Task: estimate the PBEsol on HSE06 geometries result for carbon incorporated on the oxygen sublattice (C_O) in baddeleyite-type HfO₂ (charge -1, spin 1/2, on the O site with 4 Hf at a mean 2.20 Å, about C1 symmetry, nucleus: Hf with 6 O at 2.08 to 2.24 Å and 1 C at 2.20 Å, 2.2 Å from the atom with the most spin) (remark: this charge is never the stable one; the isotropic part lacks core polarization).
Answer: isotropic component of the ¹⁷⁷Hf hyperfine tensor -15.6 MHz and ¹⁷⁷Hf anisotropic hyperfine parameter b (A∥ = a + 2b) -0.49 MHz

Q: What does DD-PBE0 on HSE06 geometries give for a vacant silicon site (Va_Si) in zircon-type HfSiO₄ (charge -1, spin 1/2, about C1 symmetry, nucleus: Hf with 8 O at 1.95 to 2.36 Å, 4.26 Å from the atom with the most spin) (remark: the isotropic part lacks core polarization)?
A: The isotropic component of the ¹⁷⁷Hf hyperfine tensor is 6.45 MHz and the ¹⁷⁷Hf anisotropic hyperfine parameter b (A∥ = a + 2b) is 0.57 MHz.

Task: estimate the HSE06 hybrid DFT result for the hydrogen-carbon pair (Hᵢ–C_O) in monoclinic hafnium zirconium oxide (HfZrO₄) (Pc) (polar orthorhombic phase, Hf and Zr in alternate (001) planes, charge 0, spin 1/2, on the O site with 2 Hf and 1 Zr at a mean 2.11 Å, about C1 symmetry, nucleus: Hf with 6 O at 2.07 to 2.23 Å, 1 C at 2.15 Å and 1 H at 2.54 Å, 2.15 Å from the atom with the most spin) (remark: this charge is never the stable one; the isotropic part lacks core polarization).
Answer: isotropic component of the ¹⁷⁷Hf hyperfine tensor -24.5 MHz and ¹⁷⁷Hf anisotropic hyperfine parameter b (A∥ = a + 2b) 1.37 MHz